Si(110), with one H on each top Si atom, reaction Si-H* + GeH4 → Si-GeH3* + H2, 1.25 nm² cell, gas at 10 Pa | transition-state theory on HSE06-D3(BJ)//r2SCAN+rVV10 (remark: r2SCAN+rVV10 missed its lab check on sticking probabilities) | activation energy of the reaction from the adsorbed state, from the local Arrhenius slope at 250 °C: 2.33 eV | lg(k/s⁻¹) for the reaction starting from the adsorbed state, 250 °C: -10.7 | log10 of the reaction probability per impingement at T = 250 °C: -23.2
wurtzite GaN in P63mc, P on N's site next to interstitial H, charge 0, spin 1/2, about Cs symmetry, nucleus: P with 1 H at 1.69 Å and 4 Ga at 2.22 to 2.27 Å, part of the defect, 1.69 Å from the atom with the most spin | DD-PBE0 on HSE06 geometries (remark: this charge is never the stable one) | ∫(ρ↑ − ρ↓) dV over the atom's Voronoi cell: 0.156 electrons
adsorbate-free c(4×4)β GaAs(001), reaction HCl(g) → Cl* + H* (dissociative adsorption) at the two atoms of one dimer (bare As and bare As), site: central dimer of a block, cell area: 1.28 nm² | transition-state theory on r2SCAN+rVV10 (remark: this method missed its lab check on barriers) | log10 of the gas-surface reaction rate in s⁻¹ per free site at a reactant gas pressure of 1 Torr and 400 °C: -2.2 | log10 of the gas-surface reaction rate in s⁻¹ per free site at a reactant gas pressure of 1 Torr and 550 °C: -1.2 | log10 of the gas-surface reaction rate in s⁻¹ per free site at a reactant gas pressure of 1 Torr and 700 °C: -0.5
AlMe3 adsorbed on amorphous Al2O3 with 7.2 F per nm², coverage 0.90 per nm², intact | RPBE-D3//r2SCAN+rVV10 (remark: not checked against measurements; partly dissociated, with a bond stretched by over 18%; one small patch, and a learned potential made the glass; counts from the monomer, though the vapour can be largely dimers; the surface is metastable, as it has a lower form; at best metastable, as a reacted form is lower in r2SCAN+rVV10; a bond of the surface opens) | adsorption energy E<sub>ads</sub> (negative = exothermic): -1.32 eV